Computed values

With r2SCAN meta-GGA, we obtain for Ta at infinite dilution in Hf₂N in P4₂/mnm, tetragonal a Ta solution enthalpy of 0.52 eV, a dissolution energy of tantalum at saturation of 0.52 eV and a lattice volume change per dissolved tantalum atom of -3.3 Å3.
Calculations on CoTi₂S₄ in C2/m, monoclinic with r2SCAN meta-GGA yield an average volume per atom of 16.3 Å^3/atom.
With r2SCAN+U+rVV10, we obtain for ZnGa₂O₄ spinel (no spin) an average volume per atom of 10.2 Å^3/atom.
Calculations on Sr₂LaGaO₅ in Fmmm, orthorhombic with r2SCAN+U, at the ground state's structure yield an estimated EC − E_5d(Ce³⁺) of 0.53 eV.
With r2SCAN+rVV10, we obtain for Zr₃PbC in Cmcm, orthorhombic a K0 of 128 GPa.
Calculations on YSeI in Pmmn with r2SCAN+rVV10 yield a K0 of 21 GPa.
Calculations on TiMnFe₄ in P3̄m1, trigonal with r2SCAN meta-GGA yield a maximum local magnetic moment of 3.15 Bohr magnetons, a spontaneous magnetization of 1.79 T, a magnitude of the spin polarisation of the Fermi-level density of states of 55 % and an energy by which FM order is favored over the best competing order of 97 meV per magnetic atom.
With r2SCAN meta-GGA, we obtain for a (301̄) slab of Zn₂Si₂As₃P in C2, monoclinic an E_surf of 0.85 J/m2.
With G₀W₀@r2SCAN (with r2SCAN's spin-orbit coupling added), we obtain for AlSiSe₃ in P3̄1m, trigonal a theoretical direct bandgap Eg,dir (G0W0 with SOC) of 3.30 eV and a theoretical offset of the smallest direct gap above the band gap in G0W0 with SOC of 0.38 eV.
With r2SCAN+D4, we obtain for La₃AlC₃ in Pmma, orthorhombic a K0 of 65 GPa.
With r2SCAN meta-GGA, we obtain for LiRhBi2 in P-3m1 an average volume per atom of 22.7 Å^3/atom.
Calculations on Cs₂Sr₂(CO₃)₃ in I2₁3, cubic with HSE06 hybrid DFT yield a theoretical band-gap energy of 6.52 eV.
With optB86b-vdW, we obtain for Sr₂PdAl in R3m, rhombohedral a theoretical band-gap energy of 0.00 eV.
Calculations on SrLa₂O₄ in Fd3̄m, cubic with r2SCAN+rVV10 yield an electron density-of-states effective mass of 0.51 m_0, a hole density-of-states effective mass of 8.70 m_0, a smallest vertical gap to the next band up among states near the conduction band edge of 0.12 eV, a lightest principal electron mass of 0.52 m_0, an effective electron mass mn* in the direction of largest mass of 0.52 m_0 and a magnitude of the exchange splitting of the conduction band edge of 0.00 eV.
With r2SCAN meta-GGA, we obtain for a (001) slab of AgAu₅ in C2/m, monoclinic an E_surf of 0.90 J/m2.
Calculations on Sr₂ThO₄ in Pbam, orthorhombic with DFT (PBEsol) yield an average volume per atom of 16.6 Å^3/atom.